Simulation summary

reaction Ni(iPr-dad)2(g) + 10 CH3CH2OH(g) → Ni(s) + 10 CH2CHOH(g) + 4 HCN(g) + 12 CH4(g), iPr-dad: 1,4-diisopropyl-1,4-diazabutadiene by RPBE//rev-vdW-DF2 (remark: this method missed its lab check, putting depositions too far uphill) => electronic reaction energy ΔEr 5.59 eV, reaction free energy at 200 °C with each gas at 1 bar -7.01 eV, reaction free energy at 300 °C with each gas at 1 bar -9.28 eV, reaction free energy at 400 °C with each gas at 1 bar -11.55 eV